| crystal | space group | method | calculated absorption onset energy minus bandgap [eV] | optical absorption edge at 10 μm⁻¹ (direct transitions only) [eV] | α at 589 nm (direct transitions only) [per μm] | maximum theoretical PV efficiency for a 0.5-micrometer-thick absorber (direct absorption only) [%] |
|---|---|---|---|---|---|---|
| protactinium americium oxide Pa2Am4O11 | #5 | r2SCAN shifted to the HSE06 gap | 0.04 | 2.22 | 0.00 | 18.7 |
| BaInOsO6 | P312 | r2SCAN shifted to the HSE06 gap | 0.15 | 1.64 | 11 | 25.4 |
| lead bismuth oxide Pb2Bi2O7 | #8 | r2SCAN shifted to the HSE06 gap | 0.27 | 2.83 | 1.3 | 17.5 |
| SrAu2SiTe4 | #23 | r2SCAN+rVV10 shifted to the HSE06 gap | 1.15 | 2.25 | 6.7 | 6.3 |
| Cu2MgSiTeSe3 | #8 | r2SCAN shifted to the HSE06 gap | 0.15 | 2.76 | 2.6 | 22.8 |
| SbS2 | #4 | r2SCAN+rVV10 shifted to the HSE06 gap | 0.13 | 2.24 | 7.0 | 23.8 |
| Ba3ZnNp2O9 | P-3m1 | r2SCAN shifted to the HSE06 gap | 0.06 | 4.89 | 0.00 | 8.0 |
| W3Te4Se2 | #156 | r2SCAN+rVV10 shifted to the HSE06 gap | 0.77 | 1.80 | 23 | 11.3 |
| thallium magnesium uranium sulfide Tl2Mg2US6 | #12 | r2SCAN+rVV10 shifted to the HSE06 gap | 0.23 | 2.75 | 0.00 | 14.3 |
| zinc gold fluoride ZnAuF6 | #14 | r2SCAN shifted to the HSE06 gap | 0.19 | 2.41 | 0.00 | 14.7 |
| lithium silver plutonium chloride LiAgPuCl6 | #163 | r2SCAN+rVV10 shifted to the HSE06 gap | 0.04 | 2.38 | 6.2 | 22.2 |
| SrB2Se6 | Cmce | r2SCAN+rVV10 shifted to the HSE06 gap | 0.52 | 3.15 | 0.00 | 6.5 |
| barium strontium zinc selenide BaSrZnSe3 | #62 | r2SCAN+rVV10 shifted to the HSE06 gap | 0.05 | 3.49 | 0.00 | 7.6 |
| CsRbNaBP2 | C2/m | r2SCAN+rVV10 shifted to the HSE06 gap | 0.29 | 2.89 | 0.00 | 7.6 |
| NaCr5Se8 | C2/m | r2SCAN shifted to the HSE06 gap | 0.28 | 1.32 | 29 | 21.0 |
| gold plutonium oxide AuPuO5 | #2 | r2SCAN shifted to the HSE06 gap | 0.71 | 2.23 | 1.6 | 15.6 |